- RbYW₂O₈ (C2/c, no. 15): r2SCAN SOC-corrected cohesive energy 6.33 eV atom⁻¹
- Na₃FeO₃ (Cc, no. 9): r2SCAN+U bulk modulus divided by modulus of rigidity 2.11, longitudinal wave velocity 5.72 km s⁻¹, S-wave velocity V_S 3.08 km s⁻¹, average elastic wave velocity v_m 3.44 km s⁻¹, Θ_D 429 K, minimum lattice thermal conductivity κ_min 1.2 W/mK
- Ba₃PdP₄ (Immm, no. 71): r2SCAN+rVV10 absorptive part of the interband relative permittivity at 0.5 eV 8.9, absorptive part of the interband relative permittivity at 0.75 eV 4.2, absorptive part of the interband relative permittivity at 1 eV 5.1, absorptive part of the interband relative permittivity at 1.25 eV 13, absorptive part of the interband relative permittivity at 1.5 eV 13, absorptive part of the interband relative permittivity at 2 eV 5.5
- BaSrRu₂Si₂ (P4mm, no. 99): r2SCAN+rVV10 (remark: metallic, and in good metals electrons carry most of the heat) bulk modulus divided by modulus of rigidity 1.18, longitudinal wave velocity 3.39 km s⁻¹, S-wave velocity V_S 2.14 km s⁻¹, average elastic wave velocity v_m 2.35 km s⁻¹, Θ_D 234 K, minimum lattice thermal conductivity κ_min 0.48 W/mK